First-principles data

formula & space group & system & functional & remark & γ$_{surf}$ [J m-2] \\
\hline
AlNi$_5$P(001) slab & P4/mmm, no. 123 & no spin & DFT-LDA & - & 2.5 \\
CuIn$_2$Pt$_2$SbZr$_3$(40$\bar{1}$) slab & Cm, no. 8 & - & r2SCAN meta-GGA & may be polar & 1.6 \\
AlGa$_2$P$_3$(310) slab & Cmc2$_1$, no. 36 & - & r2SCAN meta-GGA & - & 0.8 \\
AuCa$_4$Sb$_2$(001) slab & I$\bar{4}$2d, no. 122 & - & r2SCAN meta-GGA & - & 0.6 \\
KLi$_2$Te$_4$V(001) slab & I$\bar{4}$2m, no. 121 & - & r2SCAN+rVV10 & perhaps lowered by a distortion & 0.3 \\
Cu5Sn4Sb2 & P-3m1 & (0001) surface & r2SCAN+rVV10 & - & 0.4 \\
As$_8$BrIn$_{23}$MnSe$_{23}$(110) slab & Cm, no. 8 & - & r2SCAN+rVV10 & may be polar & 0.6 \\
BaLi$_2$Sb$_2$Sr(01$\bar{1}$1) slab & P$\bar{3}$m1, no. 164 & - & r2SCAN meta-GGA & may be polar & 0.8 \\
tin ditelluride (SnTe$_2$) & P$\bar{3}$m1, no. 164 & (0001) surface plane & r2SCAN meta-GGA & - & 0.1 \\
GeNiZr(100) slab & Pnma, no. 62 & no spin & r2SCAN meta-GGA & - & 2.3 \\
Mg2Mo3O8 & P63mc & (0001) surface & r2SCAN+U+rVV10 & may be polar & 1.6 \\
Al$_2$Ni$_9$O$_{12}$(11$\bar{2}$) slab & C2/m, no. 12 & - & r2SCAN+U & - & 1.6 \\
Zn2Ge3Ta2O13 & P-1 & (111) surface & r2SCAN meta-GGA & - & 1.1 \\
Au$_9$Ba$_8$Bi$_9$(10$\bar{1}$0) slab & P6$_3$mc, no. 186 & - & r2SCAN meta-GGA & - & 0.5 \\
RbMoSbO6 & Ima2 & (011) surface & r2SCAN meta-GGA & - & 0.7 \\
In$_{20}$N$_{24}$Sn$_3$(21$\bar{3}$0) slab & P31m, no. 157 & - & r2SCAN meta-GGA & - & 1.4 \\